Calculated properties

Calculations on the recoil ejection of H from the surface of AlN(0001) with 0.75 ML OH and 0.25 ML H2O on top Al sites (outward normal impulse on an outermost hydrogen atom bound to 1 surface oxygen atom, recoil energy 6.205 eV, one trajectory in a 1.00 nm² simulation cell at 0 K) with r²SCAN molecular dynamics yield a restoring force on H at 1.64 fs of 5.57 eV/Å, a restoring force on H at 3.81 fs of 4.99 eV/Å, a restoring force on H at 8.42 fs of 0.71 eV/Å, a restoring force on H at 15.3 fs of -0.01 eV/Å, a restoring force on H at 21.46 fs of 0.03 eV/Å and a restoring force on H at 28.45 fs of 0.02 eV/Å.